Compound & Space group & System & Functional & Remark & Result \\
\hline
the reaction BO* → B* + O* on Al-terminated Al3Ti(110) & - & - & harmonic transition-state theory on optB88-vdW//rev-vdW-DF2 & the same calculation in rev-vdW-DF2 missed its lab check on barriers; the surface itself rearranges & log10 of the reverse reaction rate per site in s⁻¹ at unit coverages and 300 °C 4.3 \\
Si27C18O45H54 model of organosilicate glass (SiCOH) with a methyl-to-silicon ratio of 2:3 & - & one CH4 molecule, at rest in the lowest-energy site of one cell, centered 2.58 Å from the nearest atom of the pristine glass, shortest H–H contact 2.34 Å & r²SCAN+rVV10 & the glass is a bond-switching model & 13th highest harmonic frequency of the guest (host atoms fixed) 130 cm-1; 14th highest harmonic frequency of the guest (host atoms fixed) 130 cm-1; 15th highest harmonic frequency of the guest (host atoms fixed) 80 cm-1 \\
bare α-quartz SiO2(0001), closed by siloxane bridges & - & reaction H2S → SH* + H* (dissociative adsorption), 1.44 nm² cell & r²SCAN+rVV10 & not checked against measurements & E(pre-reaction complex) − E(surface) − E(gas-phase reactant) -0.18 eV \\
anatase TiO2 co-doped with 1 Sc substituting for Ti and 1 interstitial H per 8 formula units & - & minimum-energy configuration among those tried, stress σ = 0, SG Cm, ideal anatase axes a ≤ b & r²SCAN+rVV10 & not checked against measurements & cell length a 3.796 Å; b-axis length 3.806 Å; unit cell parameter c 9.665 Å; cell volume per formula unit 34.91 Å³; maximum deviation of the cell angles from 90° 0.2 degrees \\
amorphous In2O3 & - & O atom (bonded to 4 In; 3.69 Å from the defect) at interstitial H (charge +1; as a hydroxyl; nearest metals In at 2.6 Å, In at 2.6 Å, In at 2.6 Å, In at 3.1 Å and In at 3.5 Å) & DFT (r2SCAN) & not checked against measurements; a learned potential made the glass; without the cell's charged background, about 0.2 eV higher per unit of positive charge; with the core hole its sign may differ & initial-state chemical shift of the O 1s binding energy from its mean in the defect-free film 0.06 eV; change in the atom's initial-state O 1s binding energy on introducing the defect 0.10 eV \\
rock-salt phase of Al0.75Sc0.25N containing 4.17 at.% Mg (cation basis) and 4.17 at.% O (anion basis) & - & 0 GPa, Al34Sc12Mg2N46O2 quasirandom supercell, single configuration & DFT (PBEsol) & the same calculation in r2SCAN+rVV10 missed its lab check & total energy difference with respect to the wurtzite phase 66.6 meV per formula unit \\
bare AlN(10-10) & - & Mo atom (in ClMoO2; bonded to 2 O and Cl, and to 2 N of the surface) of reacted MoO2Cl2 (split into ClMoO2 (on Al and N) and Cl (on Al)), coverage 1.08 per nm² & HSE06 ΔSCF on r²SCAN+rVV10 geometries & its lab check passed, but had no case like this; its calibration, in a metal, may not carry over; other products may be lower; less sure, as electrons probably drifted into a level that the hole pulls down; functionals disagree widely; less sure for a transition metal in a compound & Mo 3d5/2 binding energy (referenced to the vacuum level of the adsorbate-free surface, calibrated to one measured line) 237.00 eV \\
gas-phase reaction Ni(dmap)2 + HF → NiF(dmap) + Hdmap & - & dmap: 1-dimethylamino-2-propoxo & PBE0-D3(BJ) & not checked against measurements; the saddle lies below the separated products; a ground state's spin is unsure; the reactants first form a complex; the products need a change of spin; the barrier from the reactants' complex may be much higher & single-step enthalpy of the transition state relative to separated reactants at 298 K -36.0 kJ/mol; single-step activation entropy from isolated reactants at T = 298 K, p = 1 bar -142 J/(mol K) \\
gas-phase dissociative ionization e⁻ + SnMe3(dmae) → SnMe2(dmae)⁺ + CH3 + 2 e⁻ & - & dmae: 2-dimethylaminoethoxo & B2GP-PLYP-D3(BJ)//ωB97X-D3(BJ) & not checked against measurements & thermochemical threshold at 0 K 7.60 eV \\
gaseous TaEtCl & - & name: chloro(ethyl)tantalum & ωB97M-V//ωB97X-D3(BJ) & a ground state's spin is unsure & ΔE for cation relaxation from the neutral equilibrium structure to a rearranged structure -0.40 eV; anion energy change on optimisation from the neutral molecule's geometry 0.00 eV \\
BaSn3 & P63/mmc & r²SCAN geometry & DFT (PBEsol) & - & ballistic conductance per unit area across the (0001) plane 0.649 ×10¹⁵ S/m²; ballistic conductance per unit area across the (10-10) plane 0.196 ×10¹⁵ S/m²; ballistic conductance per unit area across the (11-20) plane 0.199 ×10¹⁵ S/m²; ballistic conductance per unit area across the (10-11) plane 0.517 ×10¹⁵ S/m² \\
Si vacancy close to the SiO2/strained Si0.75Ge0.25(001) interface (in-plane lattice constant of Si) & - & interface 2, 2.0 Å into Si0.75Ge0.25, 4×Si coordination & hybrid DFT (HSE06) & one site in one model; the defect moves or rebonds away from this site & spin-only total magnetic moment of the supercell, charge state -1 1 μ_B; d_min(Si–Si) across the vacancy, q = -1 2.39 Å; highest Hirshfeld atomic spin density, on Si, q = -1 0.49 μ_B \\
amorphous Ga-Zn oxide (Ga:Zn = 1:2) & - & O atom (bonded to 1 Ga and 3 Zn; 3.32 Å from the defect) at an O vacancy (charge +2; the missing O was bonded to 2 Ga and 2 Zn; nearest metals Zn at 1.6 Å, Zn at 2.1 Å, Ga at 2.4 Å, Ga at 2.9 Å and Zn at 3.1 Å) & DFT (r2SCAN) & not checked against measurements; a learned potential made the glass; includes a lasting rearrangement of the glass; without the cell's charged background, about 0.2 eV higher per unit of positive charge; with the core hole its sign may differ & initial-state chemical shift of the O 1s binding energy from its mean in the defect-free film 0.27 eV; change in the atom's initial-state O 1s binding energy on introducing the defect -0.14 eV \\
reaction Ti(CH3CH(CH3)O)4(NH)* + H* → Ti(CH3CH(CH3)O)3(NH)* + CH3CH(CH3)OH* on N/Ti-terminated TiN(100) & - & - & harmonic transition-state theory on optB88-vdW//rev-vdW-DF2 & the same calculation in rev-vdW-DF2 missed its lab check on barriers; the saddle is only one stage's, and another may be higher; DFT didn't follow the whole path & 200 °C forward rate constant per site at unit coverages, log10(k/s⁻¹) 1.4; 300 °C forward rate constant per site at unit coverages, log10(k/s⁻¹) 3.5; 400 °C forward rate constant per site at unit coverages, log10(k/s⁻¹) 4.9; log10 of the reverse reaction rate per site in s⁻¹ at unit coverages and 300 °C 7.7 \\
gas-phase dissociation i-C4H10 → tBu + H & - & parent molecule: isobutane & B2GP-PLYP-D3(BJ)//ωB97X-D3(BJ) & not checked against measurements & bond dissociation energy at 0 K 3.97 eV \\
gas-phase abstraction Pt(MeCp)(CH3)3 + H → Pt(MeCp)(CH2)(CH3)2 + H2 & - & - & ωB97M-V//ωB97X-D3(BJ) & - & Eckart tunneling coefficient of the highest-lying transition state at 100 °C 4.3; Eckart tunneling coefficient of the highest-lying transition state at 200 °C 2.4; Eckart tunneling coefficient of the highest-lying transition state at 300 °C 1.8; Eckart tunneling coefficient of the highest-lying transition state at 400 °C 1.6 \\
cobalt disilicide (CoSi2) & Fm-3m & germanium atoms randomly occupying silicon lattice sites, 18% of Si sites, equivalent to 12.1 per 100 total lattice sites, no thermal vibrations, isotropic average & r²SCAN + Kubo-Greenwood on PBEsol geometries & not checked against measurements; the extrapolation to zero broadening is over 20% unsure & electrical resistivity in the T → 0 limit 2.4 uOhm cm; ρ_res/c (c = defect concentration) 0.20 μΩ cm per % of sites \\
cubic boron monoarsenide & F-43m & point defect Si_As, ground-state configuration in each charge state & DD-r²SCAN & not checked against measurements & triply degenerate eigenvalue of the elastic dipole tensor (q = -1, EF = Ev, > 0 for dilatation of the crystal) -1.9 eV \\
β-trisilicon tetranitride & - & point defect Re_Si, net spin moment: 1 μB for charge +2, 2 μB for charge +1 & HISS & such values missed their lab check & luminescence band width at 0 K for capture of an electron by the defect with charge +2 0.53 eV \\
α-Al2O3 & R-3c & Ta on Al's site, charge +2, no free-carrier scattering, averaged over directions & r²SCAN + T-matrix and Boltzmann transport & this method missed its lab check on dopants that give free carriers; the defect's scattering is probably a little low; may not be converged in the phonon mesh & κ_lat(300 K) at a defect concentration of 1×10¹⁷ cm⁻³ 39.5 W/mK; lattice thermal conductivity κL (300 K, 1e18 defects/cm³) 39.1 W/mK; kL (300 K, defect conc. 1e19 cm⁻³) 36.1 W/mK; lattice thermal conductivity κL (300 K, 1e20 defects/cm³) 25.4 W/mK; phonon thermal conductivity at 300 K and a defect density of 1 × 10²¹ cm⁻³ 10.3 W/mK \\
peroxy linkage formed by self-trapped holes (charge state +2) in an amorphous oxide of In and Zn in the atomic ratio 1:3 & - & on atoms within a few Å of an O site at the VBM, initial O–Zn bond lengths 1.93, 1.96, 1.97 and 2.01 Å & hybrid DFT (HSE06) & a learned potential made the glass; not checked against measurements, and a related check on crystals missed; one site in one model & charge-state transition level (2+/0) under the CBM 1.42 eV; charge-state transition level (2+/0) referenced to the VBM 0.55 eV \\
zincblende aluminum monophosphide & F-43m & point defect Cl_i & DFT (r2SCAN) & - & Bader charge of the Cl atom in charge state +1 -0.75 e; Bader charge of the Cl atom in charge state -1 -1.04 e \\
rhombohedral Bi$_2$Te$_3$ & - & Al substitutional on Bi & r²SCAN+rVV10 with HSE06 band edges & a further charge may be stable; this method missed its lab check & sole stable charge state 0.00 e \\
Si-doped GaAs (F-43m, 8.1×10²⁰ cm⁻³, 3.7% of As sites substituted) & - & periodic dopants in charge state q = 0, undoped lattice parameters from r2SCAN, w/o SOC & HSE06 on r²SCAN geometries & this method missed its lab check & absorption-edge blueshift 0.418 eV; hole Drude effective mass 0.402 mₑ; bare free-carrier plasmon energy 1.67 eV \\